Simulation summary

- a free-standing (-111) film of 6 cation layers cut from monoclinic (P21/c) HfO2, bare, doped with 2 N for O and 1 O vacancy per 44 Å² cell, dopants in the second cation layer: r²SCAN+rVV10 (remark: not checked against measurements; includes a move of the O vacancy to the surface) shortest N–N distance 3.31 Å, separation of the closest N–V_O pair 2.96 Å, bond-vector change averaged over bonds far from the dopants 0.05 Å